Simulation summary

Sc₃Y₄S₈ in I4/mmm, #139
functional: DFT (PBEsol)
total magnetic moment per atom: 0.00 μ_B/atom

Pd₃CaO₄ in Cmmm, #65
functional: r2SCANh
total magnetic moment per atom: 0.00 μ_B/atom